DFT results

Formula & Case & Functional & Remark & Result \\
\hline
C on O's site with added H near the interface of amorphous SiO2 on β-Ga2O3(-201) & 3.2 Å into the β-Ga2O3 from interface 1 & HSE06 & one site in one model; includes a wider rearrangement of the stack; an unsure charge correction; the passivant doesn't stay bonded at the defect; its depth differs with its charge; not checked against measurements & passivation reaction energy (negative if exothermic) exchanging atoms with H2 molecules (Fermi level at mid-gap of β-Ga2O3) -3.39 eV \\
H-decorated V_O near the interface of SiO$_{2}$ on Si$_{0.75}$Ge$_{0.25}$(110) strained to match Si & 0.3 Å into the amorphous SiO2 from interface 1 & r²SCAN & one site in one model; not checked against measurements & E$_{pass}$ (vs. H$_{2}$ molecules, E$_{F}$ at Si$_{0.75}$Ge$_{0.25}$ midgap, exothermic if negative) 0.72 eV \\
missing silicon atom with added H near the interface of amorphous SiO$_{2}$ on amorphous InGaZnO$_{4}$ & 1.8 Å into the amorphous SiO2 from interface 1 & HISS & one site in one model; includes a wider rearrangement of the stack; not checked against measurements & reaction energy of passivation with H$_{2}$ as the atomic reservoir, E$_{F}$ at midgap of amorphous InGaZnO$_{4}$ (negative if exothermic) -3.37 eV \\